Computed values

Task: estimate the DFT-r2SCAN result for the (110) surface of TiCoAgAl in P4mm (8.0 Å film).
Answer: specific surface energy 1.51 J/m²

Q: What does DFT-PBEsol give for the (010) surface of TiV2WN2 in Imm2 (8.4 Å film)?
A: The specific surface energy is 2.26 J/m².